Zn5NiZr6 (space group Immm) was studied in r²SCAN, where its average partial charge on zirconium by Bader partitioning equals 1.15 e, its average partial charge on nickel by Bader partitioning equals -1.41 e and its average partial charge on zinc by Bader partitioning equals -1.10 e.
Within r²SCAN, BiLa2O5 (space group P21/c) is found to have an average partial charge on lanthanum by Bader partitioning of 2.16 e, an average partial charge on bismuth by Bader partitioning of 2.10 e and an average partial charge on oxygen by Bader partitioning of -1.28 e.
Within r²SCAN, GdCrS3 (space group Pnma) is found to have an average partial charge on gadolinium by Bader partitioning of 1.94 e, an average partial charge on chromium by Bader partitioning of 1.39 e and an average partial charge on sulfur by Bader partitioning of -1.11 e.
Within r²SCAN, Co9Ti2Zr (space group R-3m) is found to have an average partial charge on zirconium by Bader partitioning of 1.62 e, an average partial charge on titanium by Bader partitioning of 1.36 e and an average partial charge on cobalt by Bader partitioning of -0.48 e.
Pd2LaP2 (space group P4/nmm) was studied in r²SCAN, where its average partial charge on lanthanum by Bader partitioning equals 1.65 e, its average partial charge on palladium by Bader partitioning equals -0.32 e and its average partial charge on phosphorus by Bader partitioning equals -0.51 e.
SnVMn2 (space group Fm-3m) was studied in r²SCAN, where its average partial charge on manganese by Bader partitioning equals 0.11 e, its average partial charge on vanadium by Bader partitioning equals 0.55 e and its average partial charge on tin by Bader partitioning equals -0.76 e.
Within r2SCAN+rVV10, C22H24N2NiO8 (space group P-1) is found to have an average partial charge on nitrogen by Bader partitioning of -1.32 e, an average partial charge on hydrogen by Bader partitioning of 0.27 e, an average partial charge on nickel by Bader partitioning of 1.34 e, an average partial charge on carbon by Bader partitioning of 0.23 e and an average partial charge on oxygen by Bader partitioning of -1.27 e.
Ga6Pt3Sr (space group P21/m) was studied in r²SCAN, where its average partial charge on strontium by Bader partitioning equals 1.40 e, its average partial charge on platinum by Bader partitioning equals -1.38 e and its average partial charge on gallium by Bader partitioning equals 0.46 e.
PtPd2MgO6 (space group Cmmm) was studied in r²SCAN, where its average partial charge on magnesium by Bader partitioning equals 1.77 e, its average partial charge on palladium by Bader partitioning equals 1.45 e, its average partial charge on platinum by Bader partitioning equals 1.10 e and its average partial charge on oxygen by Bader partitioning equals -0.96 e.
Within r²SCAN, SnPdRhZr (space group F-43m) is found to have an average partial charge on zirconium by Bader partitioning of 1.70 e, an average partial charge on rhodium by Bader partitioning of -1.11 e, an average partial charge on palladium by Bader partitioning of -0.81 e and an average partial charge on tin by Bader partitioning of 0.22 e.
Within r2SCAN+rVV10, Cs3AgSn2Cl9 (space group P-3m1) is found to have an average partial charge on cesium by Bader partitioning of 0.89 e, an average partial charge on silver by Bader partitioning of 0.67 e, an average partial charge on tin by Bader partitioning of 1.48 e and an average partial charge on chlorine by Bader partitioning of -0.70 e.
Ir6Ru3Ni2 (space group P-1) was studied in r²SCAN, where its average partial charge on nickel by Bader partitioning equals 0.23 e, its average partial charge on ruthenium by Bader partitioning equals 0.25 e and its average partial charge on iridium by Bader partitioning equals -0.20 e.
Ba5RhAu2O (space group Cmc21) was studied in r²SCAN, where its average partial charge on barium by Bader partitioning equals 1.16 e, its average partial charge on rhodium by Bader partitioning equals -1.64 e, its average partial charge on gold by Bader partitioning equals -1.36 e and its average partial charge on oxygen by Bader partitioning equals -1.45 e.
olivine-type TmNaGeO4 was studied in r²SCAN, where its average partial charge on sodium by Bader partitioning equals 0.88 e, its average partial charge on thulium by Bader partitioning equals 2.26 e, its average partial charge on germanium by Bader partitioning equals 2.41 e and its average partial charge on oxygen by Bader partitioning equals -1.39 e.
Al2AuAgCa (space group Imm2) was studied in r²SCAN, where its average partial charge on calcium by Bader partitioning equals 1.43 e, its average partial charge on silver by Bader partitioning equals -0.98 e, its average partial charge on gold by Bader partitioning equals -2.03 e and its average partial charge on aluminum by Bader partitioning equals 0.79 e.
Within r2SCAN+U, CoLu2BaO5 (space group Pnma) is found to have an average partial charge on barium by Bader partitioning of 1.53 e, an average partial charge on lutetium by Bader partitioning of 2.16 e, an average partial charge on cobalt by Bader partitioning of 1.26 e and an average partial charge on oxygen by Bader partitioning of -1.42 e.